Computed values

Compound; Space group; Functional; Remark; Formation energy from the elements [eV/atom]
BaGaCuS3; Cmcm; PBEsol; -; -1.00
Ga2B2N3As; Imm2, No. 44; r2SCAN+rVV10; -; -0.10
intermetallic SnPb3; Pmmn, No. 59; OFR2; doubtful: it includes the strain energy of another functional's geometry; 0.19
intermetallic VMnNi2; I4/mmm, No. 139; r2SCAN+rVV10; doubtful; -0.23
V2Pb; I4/mmm; HSE06; doubtful: it includes the strain energy of another functional's geometry; 0.19
Sr2BaBN3; P4/mmm; PBEsol; -; -0.93
Ti2Te (titanium telluride); C2/m, No. 12; PBEsol; -; -0.54
TiNAt; Pmmn; rev-vdW-DF2; -; -1.26